{"compound": "Sr2CeThP4", "space_group": "P2/m", "method": "r2SCAN+rVV10", "ΔE_hull [meV per atom]": 2, "E_coh [eV atom⁻¹]": 5.16, "ρ_calc [g/cm^3]": 5.16, "ΔHf (incl. SOC) [eV atom⁻¹]": -1.567}